DFT results

With PBEsol, we obtain for aluminum-site tin (site 4 of 6) in RuNiAl2 [P4mm] (8.33% Sn) a density of states N(E) averaged over approximately EF ± 0.4 eV of 0.436 states/eV per atom.

With LDA, we obtain for NbWSe2S2 [Pm] (remark: doubtful) a density of states N(E) averaged over approximately EF ± 0.4 eV of 0.456 states/eV per atom.

With LAK, we obtain for iridium-site cobalt in A15 Ti3Ir [Pm-3n] (1 in 8) a density of states N(E) averaged over approximately EF ± 0.4 eV of 1.127 states/eV per atom.

Calculations on Mn9Ag2IrN3 [P-3m1] with r2SCAN yield a density of states N(E) averaged over approximately EF ± 0.4 eV of 0.407 states/eV per atom, a spin polarization around the Fermi energy of -27.52 % and a maximum site-projected spin moment of 3.602 μB.

Calculations on tantalum-site titanium (6-fold site) in Ta3CN2 [Cm] (1 in 18) with PBE yield a density of states N(E) averaged over approximately EF ± 0.4 eV of 0.262 states/eV per atom.

With PBE+rVV10L, we obtain for B2 AlCo (remark: doubtful) a density of states N(E) averaged over approximately EF ± 0.4 eV of 0.423 states/eV per atom.

With PBEsol, we obtain for aluminum-site tin in MgAu2Al [P6_3/mmc] (1 in 8) a density of states N(E) averaged over approximately EF ± 0.4 eV of 0.234 states/eV per atom.

With PBEsol, we obtain for a neutral molybdenum-on-tantalum antisite in TaWMo2 [Fm-3m] (32-atom cell) a density of states N(E) averaged over approximately EF ± 0.4 eV of 0.487 states/eV per atom.

With LDA, we obtain for α-thorium disilicide a density of states N(E) averaged over approximately EF ± 0.4 eV of 0.699 states/eV per atom.

Calculations on carbon-site germanium in Sr2Sc2CAs2 [P-6m2] (1 in 4) with LDA yield a density of states N(E) averaged over approximately EF ± 0.4 eV of 0.403 states/eV per atom.

Calculations on SbNbS4 [P-6m2] with PBE yield a density of states N(E) averaged over approximately EF ± 0.4 eV of 0.588 states/eV per atom.

Calculations on a neutral Hf vacancy (site 2 of 3) in Hf2CN [C2/m] (24-atom cell) with PBEsol yield a density of states N(E) averaged over approximately EF ± 0.4 eV of 0.303 states/eV per atom.

With r2SCAN, we obtain for Mg4AlSb [R-3m] (remark: doubtful) a density of states N(E) averaged over approximately EF ± 0.4 eV of 0.176 states/eV per atom.

Calculations on silicon-site gallium (site 4 of 4) in MoSi4C5 [P3m1] (1 in 16) with r2SCAN yield a density of states N(E) averaged over approximately EF ± 0.4 eV of 0.144 states/eV per atom.

With SCAN, we obtain for HfVSi [P4/nmm] a density of states N(E) averaged over approximately EF ± 0.4 eV of 0.455 states/eV per atom.

Calculations on Ru2Pt5Ge2Si2 [P3m1] with PBEsol yield a density of states N(E) averaged over approximately EF ± 0.4 eV of 0.492 states/eV per atom.

With r2SCAN, we obtain for tantalum-site titanium in Ta2NbGe6 [C222] (1 in 8) a density of states N(E) averaged over approximately EF ± 0.4 eV of 0.317 states/eV per atom.

With PBE, we obtain for FeNi2C [Cc] a density of states N(E) averaged over approximately EF ± 0.4 eV of 0.687 states/eV per atom, a spin polarization around the Fermi energy of -34.78 % and a maximum site-projected spin moment of 2.183 μB.

Calculations on the neutral oxygen interstitial in In2Ga4P3Sb3 [Pmm2] (24-atom cell) with PBEsol yield a density of states N(E) averaged over approximately EF ± 0.4 eV of 0.051 states/eV per atom.

With PBEsol, we obtain for Si5C [P-6m2] a density of states N(E) averaged over approximately EF ± 0.4 eV of 0.163 states/eV per atom.

Calculations on tin-site magnesium in Nb6PbSn [Pm-3] (1 in 4) with PBE (remark: doubtful: the average over energy may be far from the value at the Fermi level itself, and can even change the other way) yield a density of states N(E) averaged over approximately EF ± 0.4 eV of 1.135 states/eV per atom.

Calculations on a neutral gold-site vacancy (site 3 of 3) in Au5CoSn6 [P-3m1] (36-atom cell) with PBEsol yield a density of states N(E) averaged over approximately EF ± 0.4 eV of 0.461 states/eV per atom.

With r2SCAN, we obtain for silicon-site gallium in ordered Sn0.25Si0.25Ge0.5 [P-4m2] (25% Ga) a density of states N(E) averaged over approximately EF ± 0.4 eV of 0.183 states/eV per atom.

With PBEsol, we obtain for a neutral aluminum-on-rhodium antisite in LiRhAl2 [Fm-3m] (32-atom cell) a density of states N(E) averaged over approximately EF ± 0.4 eV of 0.310 states/eV per atom.